Calculated properties

MgTe in #164; r2SCAN+rVV10; net moment: 0.00 μB/atom
Hf$_2$TiNbGa$_2$ in #164; r2SCAN; net moment: 0.00 μB/atom